Within r²SCAN, CaSnGeO5 (C2/c, #15) is found to have an electron effective mass along a direction 4° from [001] of 0.35 mₑ, an electron effective mass along [010] of 0.37 mₑ and a me* at 4° from the (100) plane normal of 0.38 mₑ.

K8HBr3Cl4 (R-3m, #166) was studied in r2SCAN+rVV10, where its ab-plane effective electron mass equals 0.67 mₑ and its electron effective mass along the c axis equals 0.69 mₑ.

Within r²SCAN, RbPbIF2 (Cmcm, #63) is found to have an electron effective mass along the c axis of 0.60 mₑ, an electron effective mass me* along the a direction of 0.82 mₑ and an electron effective mass along [010] of 1.3 mₑ.

Within r²SCAN, Zn2AlCr3Se8 (R-3m, #166) is found to have an ab-plane effective electron mass of 0.86 mₑ and an electron effective mass along the c axis of 7.6 mₑ.

Be3P2 (P42/nmc) was studied in r²SCAN, where its ab-plane effective electron mass equals 0.24 mₑ and its electron effective mass along the c axis equals 0.70 mₑ.

Within r²SCAN, NaAlO2 (Pna21) is found to have an electron effective mass me* along the a direction of 0.44 mₑ, an electron effective mass along the c axis of 0.44 mₑ and an electron effective mass along [010] of 0.45 mₑ.

Within r²SCAN, Rb3IrO4 (I4/mmm) is found to have an ab-plane effective electron mass of 1.9 mₑ and an electron effective mass along the c axis of 3.2 mₑ.

Within r2SCAN+rVV10, C10H18N4O4S3 (P-1) is found to have an effective mass of electrons at an angle of 2° to the crystallographic a axis of 1.7 mₑ, an electron effective mass along [010] of 5.7 mₑ and a conduction-band effective mass normal to the (001) plane of 40 mₑ.

Within r2SCAN+rVV10, RbBiCuBr6 (P1, #1) is found to have an electron effective mass along [010] of 8.1 mₑ.

Ba3TeSe2 (Immm, #71) was studied in r2SCAN+rVV10, where its electron effective mass along [010] equals 0.36 mₑ, its electron effective mass me* along the a direction equals 0.44 mₑ and its electron effective mass along the c axis equals 0.46 mₑ.

CaV3(P2O7)2 (P21/c) was studied in r2SCAN+U, where its electron effective mass along [010] equals 0.57 mₑ and its conduction-band effective mass normal to that direction equals 0.56 mₑ.

Rb2TcOCl5 (I4mm, #107) was studied in r2SCAN+rVV10, where its ab-plane effective electron mass equals 6.2 mₑ and its electron effective mass along the c axis equals 3.5 mₑ.

Li2MnI5 (Cm, #8) was studied in r2SCAN+U+rVV10, where its electron effective mass perpendicular to the bc plane equals 0.19 mₑ, its electron effective mass along [010] equals 3.4 mₑ and its electron effective mass along the c axis equals 25 mₑ.

Within r2SCAN+rVV10, InOBr (Pmmn, #59) is found to have an electron effective mass me* along the a direction of 0.25 mₑ, an electron effective mass along the c axis of 0.31 mₑ and an electron effective mass along [010] of 0.32 mₑ.

Sb3O4F (Cc, #9) was studied in r2SCAN+rVV10, where its electron effective mass in a direction tilted 5 degrees from the perpendicular to the ab plane equals 0.88 mₑ, its electron effective mass along [010] equals 1.9 mₑ and its effective mass of electrons at an angle of 5° to the crystallographic a axis equals 3.0 mₑ.

Pa(SO4)2F (P-3m1) was studied in r²SCAN, where its ab-plane effective electron mass equals 7.2 mₑ and its electron effective mass along the c axis equals 3.4 mₑ.